First-principles data

[MACE-MPA-0 (machine-learned potential)] NbNi5Pd3 (Imm2) (remark: without LO-TO splitting): top optical phonon = 229 cm⁻¹
[PBEsol] calcium scandium oxide (Fd-3m) (remark: without LO-TO splitting): top optical phonon = 624 cm⁻¹
[CHGNet 0.3.0 (machine-learned potential)] VMn2GaO6 (R3) (remark: without LO-TO splitting): top optical phonon = 618 cm⁻¹
[optPBE-vdW] K2LiBi (Cmcm) (remark: without LO-TO splitting): top optical phonon = 418 cm⁻¹
[r2SCAN] nickel trialuminide (Pmmm), -1.6% (001) biaxial strain (remark: without LO-TO splitting): top optical phonon = 383 cm⁻¹
[MACE-MPA-0 (machine-learned potential)] BaCa2Cu2Al2 (R-3m) (remark: doubtful: it relaxed to a cell whose proportions differ from the given one's by over 8%; without LO-TO splitting): top optical phonon = 235 cm⁻¹
[SevenNet-l3i5 (machine-learned potential)] Sc2MnCuAl4 (Amm2) (remark: without LO-TO splitting): top optical phonon = 339 cm⁻¹
[PET-OMat-S (machine-learned potential)] Pt3AgRh4 (P2/m) (remark: without LO-TO splitting): top optical phonon = 226 cm⁻¹
[MACE-MPA-0 (machine-learned potential)] CuAgAs2N4 (I-4) (remark: without LO-TO splitting): top optical phonon = 567 cm⁻¹
[PET-OMat-S (machine-learned potential)] Ti2TaCo (I4/mmm) (remark: without LO-TO splitting): top optical phonon = 284 cm⁻¹
[MACE-MPA-0 (machine-learned potential)] CaMgCu2P2 (P-3m1) (remark: without LO-TO splitting): top optical phonon = 296 cm⁻¹
[MACE-MPA-0 (machine-learned potential)] Sr4Bi2Se (I4/mmm) (remark: without LO-TO splitting): top optical phonon = 234 cm⁻¹
[MACE-MPA-0 (machine-learned potential)] Hf5C4O (Immm) (remark: without LO-TO splitting): top optical phonon = 599 cm⁻¹
[HSE06] TaMoC2 (P-6m2) (remark: without LO-TO splitting): top optical phonon = 745 cm⁻¹
[PET-OMAD-S (machine-learned potential)] BaPt3Cu2 (P6/mmm) (remark: without LO-TO splitting): top optical phonon = 246 cm⁻¹
[SevenNet-l3i5 (machine-learned potential)] Pb2V3O8 (C2/m) (remark: without LO-TO splitting): top optical phonon = 614 cm⁻¹
[PBEsol] Ga6P4SbAs (C222) (remark: without LO-TO splitting): top optical phonon = 357 cm⁻¹
[r2SCAN+D3(BJ)] C5F2BrI2N (P21/c) (remark: without LO-TO splitting): top optical phonon = 1575 cm⁻¹
[r2SCAN] 2H-LiTaSe2 (P63/mmc) (remark: without LO-TO splitting): top optical phonon = 407 cm⁻¹
[rVV10] VSTe (P2/m) (remark: without LO-TO splitting): top optical phonon = 353 cm⁻¹
[SevenNet-l3i5 (machine-learned potential)] SrCaLu4O8 (Amm2) (remark: without LO-TO splitting): top optical phonon = 579 cm⁻¹
[PET-OMat-S (machine-learned potential)] Zr3ScPt4Pd8 (I4/mmm) (remark: without LO-TO splitting): top optical phonon = 206 cm⁻¹
[HSE06] Ti4PbSiC2 (P-6m2) (remark: without LO-TO splitting): top optical phonon = 632 cm⁻¹
[PBEsol] Sr4HgPb2 (R-3m) (remark: without LO-TO splitting): top optical phonon = 112 cm⁻¹